Simulation summary

SnSi2 (space group P2/m), neutral Si vacancy (site 4 of 4), 24-atom cell, Si-rich by PET-MAD-S 1.6 (machine-learned potential) → energy of formation 1.49 eV
NaLa2TlTe4 (space group P2/m), neutral Cu_i, 32 atoms per supercell, pure elements as reference by hybrid DFT (HSE06) (remark: doubtful: it includes the strain energy of another functional's geometry) → energy of formation 1.27 eV
TiHg2Cd (space group P4/mmm), neutral Ti_Hg, 32 atoms per supercell, pure elements as reference by DFT (r2SCAN) → energy of formation -0.09 eV
beta-silver tetraiodocadmate (space group I-42m), neutral V_I, 35 atoms per supercell, pure elements as reference by r²SCAN+SOC (remark: doubtful: it includes the strain energy of another functional's geometry) → energy of formation 3.02 eV
La6NSe3S2 (space group C2/m), neutral V_La (site 2 of 2), 36 atoms per supercell, pure elements as reference by PET-OMAD-S (machine-learned potential) → energy of formation 1.77 eV
Ca4Mg3 (space group R-3), neutral Ca_i, 28-atom supercell, Ca-rich conditions by DFT (r2SCAN) → energy of formation 1.32 eV
Cd3Zn4Se7 (space group R3), neutral Zn vacancy (site 2 of 2), 42-atom cell, from the pure elements by DFT (PBEsol) (remark: doubtful) → energy of formation 3.10 eV
AgMnSnSe4 (space group Imma), neutral V_Se (next to 1 Ag, 1 Mn and 2 Sn), 28 atoms per supercell, pure elements as reference by DFT (r2SCAN) (remark: doubtful: it includes the strain energy of another functional's geometry) → energy of formation 1.32 eV
Co2Ni2Si3Ge5 (space group Cm), neutral Ge-on-Si antisite (site 2 of 3), 36-atom cell, from the pure elements by r²SCAN+rVV10 (remark: doubtful: it includes the strain energy of another functional's geometry) → energy of formation 0.24 eV
Ge8SSe2Te5 (space group Pm), neutral S_Se (6-fold site), 32 atoms per supercell, pure elements as reference by PET-OMat-S (machine-learned potential) → energy of formation 0.10 eV
Mg5Ta3N8 (space group R-3m), neutral V_N (next to 3 Mg and 3 Ta), 32 atoms per supercell, pure elements as reference by r²SCAN+D3(BJ)-ATM → energy of formation 3.99 eV
La2MoO6 (space group P21/c), neutral V_O (site 3 of 3), 36 atoms per supercell, pure elements as reference by DFT (r2SCAN) (remark: doubtful: two programs disagree under PBEsol) → energy of formation 4.18 eV
Sr2AuIn7 (space group P4mm), neutral N_i, 30 atoms per supercell, pure elements as reference by hybrid DFT (HSE06) (remark: doubtful: it includes the strain energy of another functional's geometry) → energy of formation 1.11 eV
TaNbAgS4, neutral Nb vacancy in a sheet, 28-atom cell, from the pure elements by DFT (r2SCAN) → energy of formation 4.91 eV
Ir2AuTe4 (space group Fd-3m), neutral V_Ir, 56 atoms per supercell, pure elements as reference by DFT (r2SCAN) → energy of formation 2.02 eV
YCu4Ga8 (space group C2/m), neutral Ga_Cu, 26 atoms per supercell, pure elements as reference by DFT (r2SCAN) → energy of formation 1.17 eV
CaPd2Sn (space group Pmmn), neutral V_Pd, 32 atoms per supercell, pure elements as reference by hybrid DFT (HSE06) (remark: doubtful: it includes the strain energy of another functional's geometry) → energy of formation 1.33 eV
Mg2RhSi (space group P63/mmc), neutral V_Si, 32 atoms per supercell, pure elements as reference by r²SCAN+D3(BJ)-ATM → energy of formation 2.84 eV
Sn3Ge2Si3 (space group Pmm2), neutral Ge_Sn (site 2 of 3), 32 atoms per supercell, pure elements as reference by DFT (r2SCAN) → energy of formation -0.17 eV
InGaPAs (space group P2), neutral V_P (site 1 of 2), 24 atoms per supercell, pure elements as reference by MS1 (remark: doubtful: it includes the strain energy of another functional's geometry) → energy of formation 2.52 eV
TlCdCrCl6 (space group P312), neutral Cl vacancy, 27-atom cell, from the pure elements by DFT (r2SCAN) → energy of formation 2.36 eV
K2AuAsS4 (space group P21/m), neutral V_K (11-fold site), 32 atoms per supercell, pure elements as reference by r²SCAN+D4 → energy of formation 4.15 eV
SrAl2As2 (space group R-3m), neutral V_Al, 35 atoms per supercell, pure elements as reference by WC (remark: doubtful: it includes the strain energy of another functional's geometry) → energy of formation 2.29 eV
Cu2HgSiSe2Te2 (space group Fmm2), neutral Hg_Si, 32 atoms per supercell, pure elements as reference by hybrid DFT (HSE06) (remark: doubtful: it includes the strain energy of another functional's geometry) → energy of formation 1.60 eV